Computed values

Task: estimate the r²SCAN result for Sc2Co2Si in Immm, no. 71.
Answer: modulus of rigidity 56.1 GPa, Young's modulus of elasticity 146 GPa, Poisson's ratio (μ) 0.30, density ρ 5.13 g/cm^3, bulk modulus under hydrostatic loading 121 GPa and universal anisotropic index 0.70

Task: estimate the r2SCAN+rVV10 result for CsTlSiTeSe2 in C2/m.
Answer: Te 5s orbital occupancy per atom 1.8, occupied Te 5s band center relative to the valence band maximum -10.47 eV, Te 5p orbital occupancy per atom 4.4, occupied Te 5p band center relative to the valence band maximum -2.02 eV, Se 4p orbital occupancy per atom 4.7 and occupied Se 4p band center relative to the valence band maximum -1.76 eV

Task: estimate the r2SCAN+rVV10 result for Tl4CePm3S8 in R-3m.
Answer: electron effective mass in the ab plane 3.9 m_0 and electron effective mass along c 5.0 m_0

Task: estimate the r²SCAN result for Mo2Mn4Al3C3 in C2/c, no. 15.
Answer: ħω_p 2.06 eV, square root of the mean-square Fermi velocity 1.84 ×10⁵ m/s, ρ_0λ product 23.9 ×10⁻¹⁶ Ω m², ω_p,min 1.74 eV, max. plasma freq. 2.25 eV and resistivity–mean free path product along the best axis 19.9 ×10⁻¹⁶ Ω m²

Q: What does r2SCAN+rVV10 shifted to the HSE06 gap give for C9H7FO4 in P-1, no. 2?
A: The n_∞ is 1.74, the electronic dielectric constant is 3.02, the n(589 nm) is 1.79, the Δn (long-wavelength limit) is 0.446, the birefringence Δn at 589 nm is 0.513 and the Abbe number V_d is 19.

Task: estimate the r2SCAN shifted to the HSE06 gap result for NaTlP2O7 in P-1, no. 2.
Answer: n(589 nm) at 41° from c 1.73, principal refractive index at 589 nm (22° from a) 1.77 and 589 nm refractive index along an indicatrix axis inclined at 14° to b 1.79

Task: estimate the r²SCAN result for Hf3Mn2Ag in P4/mmm, no. 123.
Answer: mean atomic volume 17.0 A^3/atom

Task: estimate the r²SCAN result for platinum monosilicide (PtSi) in R-3m, no. 166.
Answer: CIELAB lightness 81, CIE 1976 a* coordinate -1, CIELAB b* (+ yellow, − blue) 9 and metric chroma C*_ab 9

Task: estimate the r²SCAN result for Mg6Al7 in R-3m, no. 166.
Answer: incompressibility 61 GPa

Q: What does HSE give for MgUCl6 in C2/m, no. 12?
A: The calculated minimum direct energy gap is 3.16 eV.

Q: What does r2SCAN+rVV10 give for ZrGeTe3Se in Cmc21, no. 36?
A: The electron effective mass m_e* along the a direction is 0.41 m_0, the electron effective mass along c is 0.51 m_0 and the conduction-band effective mass along b is 0.87 m_0.

Task: estimate the r²SCAN result for strontium sulphite (SrSO3) in P21/m, no. 11.
Answer: electron effective mass m* 1.10 m_0